{"compound": "KTi3O6", "space_group": "P21/m, #11", "method": "HSE06", "calculated band gap [eV]": 0.00}